First-principles data

Calculations on one HF molecule on free-standing graphene with a divacancy whose 4 rim atoms are replaced by O (at the maximum of the minimum-energy path through the sheet) with r2SCAN+rVV10 yield a max. harmonic vib. freq. of the guest (frozen host) of 3556 cm^-1, a wavenumber of the guest's 2nd highest vibration in the harmonic approximation (sheet immobilised) of 995 cm^-1, a 3rd highest guest harmonic frequency in the rigid-membrane approximation of 682 cm^-1, an ω_harm of the guest (frozen membrane, 4th highest mode) of 462 cm^-1, an ω_harm of the guest (frozen membrane, 5th highest mode) of 438 cm^-1 and an imaginary frequency along the path in the rigid-sheet approximation of 218 cm^-1.